the aqueous equilibrium [Hf(OH)6]²⁻ + C7H6O3 ⇌ [Hf(C7H4O3)(OH)4]²⁻ + 2 H2O (ligand, in any protonation state: salicylate) was studied in ωB97M-V/SMD//B3LYP-D4 with 12 explicit outer waters (remark: not checked against measurements, and ωB97M-V/SMD's mean absolute error on binding constants is 2.5 log units; a structure keeps a stray imaginary mode), where its base-10 logarithm of the equilibrium constant at 25 °C equals 13.1 and its standard Gibbs free energy of reaction at 25 °C equals -75.0 kJ mol⁻¹. Within r2SCAN-D4//ωB97X-D3(BJ), gaseous CrO2(OH)(OiPr) (name: hydroxo(isopropoxo)dioxochromium) (remark: not checked against measurements; the double hybrid and the other functionals disagree; the ion is at best metastable) is found to have an adiabatic IP of 9.71 eV. Within DFT (r2SCAN), the Si_2O≡Si• dangling bond with added NH2, near the Al2O3/Si(001) interface (interface 2 (lower Si(001) face in contact with Al2O3), 0.6 Å into the Si) (remark: one site in one model; shallow levels aren't counted; a lower structure may be missing; the passivant also bonds to other atoms) is found to have a Fermi-level-independent charge state within the band gap of Si of 0.00 e. Within hybrid DFT (HSE06), an O atom (bonded to 1 Si at 1.59 Å and 1 Ga at 1.80 Å with an angle of 126°; 4.1 Å from the defect's centre; 0.9 Å into the amorphous SiO2 from the interface at the Ga face (0001) of GaN) at an N vacancy with added O (charge 0; spin moment 1 μB; 1.4 Å into the GaN from the interface at the Ga face (0001) of GaN) in a stack of SiO2/GaN (polar faces) (remark: one small model of the interface) is found to have a ground-state O partial charge from intrinsic atomic orbitals of -0.86 e. tetragonal (P42/nmc) Hf0.5Zr0.5O2 co-doped with 3.12 at.% Sr and 6.25 at.% Ta (cation basis) (fully relaxed, single Zr15Hf14Ta2SrO64 SQS) was studied in DFT (LDA) (remark: the same calculation in r2SCAN+rVV10 missed its lab check; the tetragonal cell is distorted, and is tetragonal only on average), where its mean static relative permittivity at constant strain equals 36.2, its minimum principal static dielectric constant (clamped, constant strain) equals 24.6, its middle principal static relative permittivity at fixed strain equals 35.4 and its highest principal component of the static clamped-strain permittivity equals 48.6. Within HSE06-D3//r2SCAN+rVV10, bare m-HfO2(001) with adsorbed WCl5 (coverage 0.95 per nm², reacted: split into WCl4 (on Hf and O) and Cl (on Hf), 1 W-Cl bond opened) (remark: not checked against measurements; the surface is metastable, as it has a lower form; other products may be lower) is found to have a ΔE_ads, reactive, from the gas phase (exothermic < 0) of -5.10 eV. H3O⁺-promoted hydrolysis of the Ge–O bond of the SiGe oxide model cluster GeF3-OSiH3 in water (with 3 extra explicit water molecules and 1 M etchant, via an associative route) was studied in ωB97M-V/C-PCM//B3LYP-D4 (remark: this method missed its lab check), where its Gibbs free energy of the fifth transition state (Ge–O bond cleavage) relative to the separated reactants at 25 °C equals 56.0 kJ mol⁻¹ and its Gibbs free energy of the product complex relative to the separated reactants at 25 °C equals 5.7 kJ mol⁻¹. Within transition-state theory on PBEsol with r2SCAN+rVV10's prefactor, a single adatom of Co on Mo(110) with one quarter of its top-layer sites taken by Au (remark: not checked against measurements; functionals disagree on its spin; the added element's arrangement is assumed; the prefactor is assumed, and may be tenfold off) is found to have a kex per path, adatom ↔ surface atom (T = 25 °C) of 26 s⁻¹, a kex per path, adatom ↔ surface atom (T = 100 °C) of 4300 s⁻¹, a kex per path, adatom ↔ surface atom (T = 250 °C) of 1.5e+06 s⁻¹ and a kex per path, adatom ↔ surface atom (T = 400 °C) of 3.7e+07 s⁻¹. Within optB88-vdW//rev-vdW-DF2, TiBr2* + H* → TiBr* + HBr* over Si/Ti-terminated C54-TiSi2(131), axes labelled so that a < b < c (remark: this method puts whole depositions too far uphill) is found to have a reaction energy for separately adsorbed reactants and products of 2.45 eV. Within HSE06-D3(BJ)//r2SCAN+rVV10, the etch step *InCl + HCl(g) → *InCl-Cl + H (on 1 As) (HCl splitting its H-Cl bond; once the site has reacted with 1 HCl) on bare In0.5Ga0.5As(110) (1.46 nm² cell) (remark: its k-points omit Γ, so the gap may be too wide; the alloy is an ordered stand-in) is found to have a calculated Eg of the thin slab before reaction, surface states included of 2.02 eV, a vacuum-referenced highest occupied eigenvalue of the slab prior to the step of -5.84 eV and a lowest unoccupied level of the slab relative to the vacuum level before reaction of -3.83 eV. The band of the Ge-H stretch of GeH3 bonded to Ge (mixed with the Si-H stretch of SiH bonded to three Si; 2 modes per cell) at the reacting site after the step Ge2H6(g) → GeH3* + GeH3* (at two bonded surface atoms (bare Ge and bare Ge)) on otherwise H-terminated Si(110) (simulation cell of 1.3 nm²) was studied in r2SCAN+rVV10 (remark: the product may have lower forms), where its lower end of the band's harmonic frequency range equals 2154 cm⁻¹ and its maximum harmonic wavenumber among the band's modes equals 2167 cm⁻¹. Within binary-encounter-Bethe (BEB) theory on G0W0 levels//ωB97X-D3(BJ), gaseous ZrCl2(OMe)2 (name: dichlorodimethoxozirconium) (remark: not checked against measurements) is found to have a maximum total electron ionization cross section σ_max of 20.6 Å² and an electron energy at the ionization cross section maximum of 76 eV. Within PBEsol on HSE06 geometries, a missing Ga atom complexed with a Ti atom occupying a Ga lattice site in beta-gallium oxide (+1 charge state, spin-1/2, at Ga sites with 4 and 4 O neighbors at average distances of 1.84 and 1.84 Å respectively, near-C2 symmetry) (remark: the ground state is unsure; may be spin-contaminated) is found to have a spin population summed over all Ga atoms of -0.02 electrons, a spin population summed over all O atoms of 1.00 electrons and a spin population summed over all Ti atoms of 0.02 electrons. Within DFT (r2SCAN), As_N at the perfect basal screw dislocation in GaN (gallium nitride) in P63mc, hexagonal (Burgers vector 1/3⟨11-20⟩, line along ⟨11-20⟩, core structure: shuffle set, in the middle of a six-membered ring, one defect per 12.7 Å of line) is found to have a nearest-neighbour distance of As in the bulk, charge state 0 of 2.25 Å, a Löwdin partial charge of As in the bulk for the 0 charge state of -0.20 e and a bulk defect relaxation volume (q = 0) of 17.2 Å^3. a free-standing ZrO2 slab (parent phase: cubic Fm-3m, orientation: (111), cation layers: 5) (per face and per 45 Å² cell: 2 O exchanged, each for 2 F) was studied in LDA on r2SCAN+rVV10 geometries (remark: not checked against measurements; the film left that phase as it relaxed, and what it became depends on the search; the bare film was held to its symmetry), where its energy of the exchange reaction between the bare film and HF, evolving H2O, per O replaced by 2 F (negative if exothermic) equals -2.212 eV. The reaction NH2* → NH* + H* (ligand's decomposition on a metal; following NH3 → NH2* + H) on bare Al(111) surface (surface supercell of 1.10 nm²) was studied in rev-vdW-DF2//r2SCAN+rVV10 (remark: not checked against measurements), where its Ea equals 1.19 eV and its activation energy of the reverse reaction equals 1.49 eV.